We ran Meep, on r2SCAN on Al9CaFe3 (space group C2/m) and found that its photomask dense-line image contrast is 91.3 % and its reticle-induced offset in best focus between two pitches is 13.9 nm.
When LaS6Tb4 (space group Cmcm) is calculated with Meep, on r2SCAN, the photomask dense-line image contrast is 99.0 % and the reticle-induced offset in best focus between two pitches is 6.7 nm.
When Ag3Sr4Zn (space group Pmm2) is calculated with Meep, on r2SCAN, the photomask dense-line image contrast is 96.1 % and the reticle-induced offset in best focus between two pitches is 12.8 nm.
When AlLa2Pd2 (space group Immm) is calculated with Meep, on r2SCAN, the photomask dense-line image contrast is 93.2 % and the reticle-induced offset in best focus between two pitches is 12.4 nm.
When AgAs2Nd (space group P4/nmm) is calculated with Meep, on r2SCAN, the photomask dense-line image contrast is 94.0 % and the reticle-induced offset in best focus between two pitches is 8.6 nm.
We ran Meep, on r2SCAN on Cu2LaSb2 (space group Cmcm) and found that its photomask dense-line image contrast is 93.1 % and its reticle-induced offset in best focus between two pitches is 10.2 nm.
We ran Meep, on r2SCAN on eta-carbide-type Cu3OTi3 and found that its photomask dense-line image contrast is 93.0 % and its reticle-induced offset in best focus between two pitches is 13.0 nm.
When DyGeMn (space group Pnma) is calculated with Meep, on r2SCAN, the photomask dense-line image contrast is 94.5 % and the reticle-induced offset in best focus between two pitches is 7.5 nm.
We ran Meep, on r2SCAN on Hf2Ni2Si3 (space group Cmcm) and found that its photomask dense-line image contrast is 93.8 % and its reticle-induced offset in best focus between two pitches is 6.1 nm.
We ran Meep, on r2SCAN on B2 GaRh and found that its photomask dense-line image contrast is 98.3 % and its reticle-induced offset in best focus between two pitches is 5.9 nm.
When TbPdSb2 (space group P4/nmm) is calculated with Meep, on r2SCAN, the photomask dense-line image contrast is 94.4 % and the reticle-induced offset in best focus between two pitches is 7.7 nm.
We ran Meep, on r2SCAN on Nb4Fe2N (space group Fd-3m) and found that its photomask dense-line image contrast is 92.5 % and its reticle-induced offset in best focus between two pitches is 10.2 nm.